DFT results

Formula & Symmetry & Theory & Result \\
\hline
ScRuIn & I4mm & r²SCAN & hydrostatic pressure coefficient of the energy gap 5.6 meV/GPa; calculated volume deformation potential of the band gap aV -0.68 eV; calculated aV (lowest direct gap) -0.47 eV; modulus of hydrostatic compression 123 GPa \\
Co(NO3)2·2H2O & P21/c & r2SCAN+U+rVV10 & hydrostatic pressure coefficient of the energy gap -58.1 meV/GPa; calculated volume deformation potential of the band gap aV 1.60 eV; calculated aV (lowest direct gap) 1.41 eV; d ln M/d ln V 0.01; modulus of hydrostatic compression 27.5 GPa \\